formula, system, functional, remark, result
"Mo(NtBu)2(NMe2)2 adsorbed on TiN(111), with a full layer of NH in the places of the next N", "non-dissociative adsorption, θ = 0.68 nm⁻²", rev-vdW-DF2, not checked against measurements; an idealized termination, adsorbate binding energy E_b (more negative = stronger binding) -0.79 eV
O3 on amorphous SiO2 with 4.1 Si-CH3 groups/nm², "non-dissociative adsorption, θ = 0.69 nm⁻²", RPBE-D3//r2SCAN+rVV10, "not checked against measurements; one small patch, and a learned potential made the glass; at best metastable, as a reacted form is lower in r2SCAN+rVV10", adsorbate binding energy E_b (more negative = stronger binding) -0.21 eV
SiH3I on the Si-terminated (111) surface of CoSi2, -, r2SCAN+rVV10//rev-vdW-DF2, the same calculation in rev-vdW-DF2 missed its lab check, "adsorption energy ΔE_ads (exothermic negative) -0.39 eV; formation energy relative to SiH4(g), HI(g) and H2(g) -1.08 eV"
"atomic N adsorbed on hydroxylated monoclinic HfO2(-111), with 2.3 terminal OH, 2.3 bridging OH and 2.3 H2O per nm²", at an adsorbate coverage of 0.76 per square nanometre, r2SCAN+rVV10, "not checked against measurements; at best metastable, as a reacted form is lower in r2SCAN+rVV10; a bond of the surface opens", adsorbate binding energy E_b (more negative = stronger binding) -1.52 eV; adsorption energy referenced to half a gas-phase N2 molecule 3.27 eV
GaMe3 adsorbed on β-Si3N4(0001) with 6.0 F and 6.0 NH per nm², "coverage 0.67 per nm², intact", HSE06-D3//r2SCAN+rVV10, not checked against measurements, adsorbate binding energy E_b (more negative = stronger binding) -0.59 eV
TiF4 on amorphous Al2O3 with 7.2 OH/nm², "non-dissociative adsorption, θ = 0.90 nm⁻²", HSE06-D3//r2SCAN+rVV10, "not checked against measurements; partly dissociated, with a bond stretched by over 18%; one small patch, and a learned potential made the glass; the surface is metastable, as it has a lower form; a bond of the surface opens", adsorbate binding energy E_b (more negative = stronger binding) -1.71 eV
H2O on Ru(0001) in the presence of preadsorbed EtCp (1.9 ligands/nm²), A = 1.59 nm², rev-vdW-DF2, this method missed its lab check on clean surfaces, adsorption energy ΔE_ads (exothermic negative) -0.48 eV
"SiH2(NEt2)2 adsorbed on Si(111), with one H on each top Si atom", "non-dissociative adsorption, θ = 0.65 nm⁻²", ωB97M-V//r2SCAN+rVV10, not checked against measurements, adsorbate binding energy E_b (more negative = stronger binding) -0.67 eV
"1,3-dimethylimidazol-2-ylidene adsorbed on bare Mo(110)", "non-dissociative adsorption, θ = 0.89 nm⁻²", vdW-DF2, the same calculation in r2SCAN+rVV10 missed its lab check, adsorbate binding energy E_b (more negative = stronger binding) -1.87 eV
"EtOH adsorbed on Si0.5Ge0.5(100)-(2×1), with one Cl on each dimer atom", "coverage 0.82 per nm², intact", HSE06-D3//r2SCAN+rVV10, not checked against measurements; one random arrangement of the alloy, adsorbate binding energy E_b (more negative = stronger binding) -0.31 eV
Al(CH3CH(CH2)CH3)3 adsorbed on Al-terminated θ-CuAl2(001), -, r2SCAN+rVV10//rev-vdW-DF2, "the same calculation in rev-vdW-DF2 missed its lab check; some starts fell apart, so it may be short-lived", "adsorption energy ΔE_ads (exothermic negative) -1.38 eV; formation energy relative to Al(s), CH4(g) and H2(g) 7.38 eV"
"Mo2N(001) slab (β phase, Mo/N termination) with CH2CHCCH adsorbed", -, rev-vdW-DF2, this method missed its lab check; the program warned about an electronic state, adsorption energy ΔE_ads (exothermic negative) -3.65 eV; formation energy relative to CH4(g) and H2(g) 3.25 eV
"MoF6 adsorbed on bare Ge(100), with buckled dimers (p(2×2))", "coverage 0.78 per nm², intact", RPBE-D3//r2SCAN+rVV10, "the same calculation in r2SCAN+rVV10 missed its lab check; partly dissociated, with a bond stretched by over 18%; the gap nearly closes, so it's sensitive to the cell and method", adsorbate binding energy E_b (more negative = stronger binding) -1.30 eV
HfBr3 adsorbed on Hf/N-terminated HfN(100), -, RPBE//rev-vdW-DF2, the same calculation in rev-vdW-DF2 missed its lab check, "adsorption energy ΔE_ads (exothermic negative) -2.66 eV; formation energy relative to Hf(s), HBr(g) and H2(g) -5.40 eV"
adsorbed N atom on the bare (10-10) surface of AlN, at an adsorbate coverage of 1.08 per square nanometre, ωB97M-V//r2SCAN+rVV10, not checked against measurements, adsorbate binding energy E_b (more negative = stronger binding) -2.46 eV; adsorption energy referenced to half a gas-phase N2 molecule 2.55 eV
TiCl4 adsorbed on Si-terminated C54-TiSi2(111) precovered with 10.3 Cl per nm², 1.36 nm² cell, RPBE//rev-vdW-DF2, the same calculation in rev-vdW-DF2 missed its lab check on clean surfaces; the surface itself rearranges; the layer rearranges into a lower form than its reference; it may split as it lands; may include a further rebuilding of the surface, adsorption energy ΔE_ads (exothermic negative) 0.29 eV